Computed values

Crystal & Symmetry & System & Method & Result & measured \\
\hline
ZrPtH & Cmcm & - & r2SCAN meta-GGA & crystallographic density D$_x$ 12.15 g/cm3; formation energy ΔE$_{cp}$ relative to the most competing phases 113 meV/atom; atomisation energy per atom 5.37 eV/atom; DOS at the Fermi level 0.39 per eV per atom & - \\
TlAu3I4 & P-1 & - & r2SCAN+rVV10 & crystallographic density D$_x$ 8.00 g/cm3; atomisation energy per atom 2.63 eV/atom & - \\
molybdenum(VI) oxide & #40 & - & r2SCAN+rVV10 & crystallographic density D$_x$ 4.83 g/cm3; formation energy ΔE$_{cp}$ relative to the most competing phases 30 meV/atom; atomisation energy per atom 5.70 eV/atom & MoO3 (rhombic, Pnma): density 4.7 g/cm³, cohesive energy 5.5367 eV per atom (0 K) \\
BaFeO$_3$ & #194 & - & r2SCAN+U & crystallographic density D$_x$ 6.13 g/cm3; formation energy ΔE$_{cp}$ relative to the most competing phases 28 meV/atom; DOS at the Fermi level 0.08 per eV per atom & BaFeO3 (perovskite type): density 6.303 g/cm³ (X-ray cell volume) \\
EuLiTe & #62 & - & DFT (PBE) & crystallographic density D$_x$ 6.00 g/cm3; formation energy ΔE$_{cp}$ relative to the most competing phases 95 meV/atom; atomisation energy per atom 3.02 eV/atom; DOS at the Fermi level 0.31 per eV per atom & - \\
As$_3$Li$_5$Mg$_4$Si & #111 & - & r2SCAN meta-GGA & crystallographic density D$_x$ 2.64 g/cm3; atomisation energy per atom 2.83 eV/atom & - \\
BiGa$_2$Ni$_2$Zn & #166 & spin-restricted & r2SCAN meta-GGA & crystallographic density D$_x$ 8.41 g/cm3; atomisation energy per atom 3.38 eV/atom; DOS at the Fermi level 0.33 per eV per atom & - \\
thallium bismuth selenide & #166 & - & r2SCAN+rVV10 & crystallographic density D$_x$ 8.05 g/cm3; formation energy ΔE$_{cp}$ relative to the most competing phases -48 meV/atom; atomisation energy per atom 3.08 eV/atom & - \\
NaMnF3 & Pnma & - & r2SCAN+U+rVV10 & crystallographic density D$_x$ 3.60 g/cm3; formation energy ΔE$_{cp}$ relative to the most competing phases -8 meV/atom & density 3.508 g/cm³ (X-ray density) \\
F$_4$GeRa & #39 & - & r2SCAN+rVV10 & crystallographic density D$_x$ 6.08 g/cm3; formation energy ΔE$_{cp}$ relative to the most competing phases 39 meV/atom; atomisation energy per atom 4.80 eV/atom & - \\
LiCd13Ti6Cl38 & P1 & - & r2SCAN+U+rVV10 & crystallographic density D$_x$ 3.68 g/cm3; formation energy ΔE$_{cp}$ relative to the most competing phases 36 meV/atom; DOS at the Fermi level 0.10 per eV per atom & - \\
Cu$_4$P$_3$Zr & #166 & - & r2SCAN meta-GGA & crystallographic density D$_x$ 6.19 g/cm3; formation energy ΔE$_{cp}$ relative to the most competing phases 8 meV/atom; atomisation energy per atom 4.45 eV/atom; DOS at the Fermi level 0.27 per eV per atom & - \\
A15 niobium-germanium & - & - & r2SCAN meta-GGA & crystallographic density D$_x$ 8.56 g/cm3; formation energy ΔE$_{cp}$ relative to the most competing phases 42 meV/atom; atomisation energy per atom 6.13 eV/atom; DOS at the Fermi level 1.34 per eV per atom & density 8.47 g/cm³ (β-W type, X-ray density) \\
orthorhombic perovskite O$_3$SrTc & #62 & - & r2SCAN meta-GGA & crystallographic density D$_x$ 6.27 g/cm3; formation energy ΔE$_{cp}$ relative to the most competing phases -61 meV/atom; atomisation energy per atom 5.74 eV/atom & - \\
EuGaNaS$_3$ & #12 & - & r2SCAN meta-GGA & crystallographic density D$_x$ 3.95 g/cm3; atomisation energy per atom 3.97 eV/atom & - \\
LuPb$_2$ & #139 & - & r2SCAN meta-GGA & crystallographic density D$_x$ 11.68 g/cm3; formation energy ΔE$_{cp}$ relative to the most competing phases 164 meV/atom; atomisation energy per atom 3.51 eV/atom; DOS at the Fermi level 0.86 per eV per atom & - \\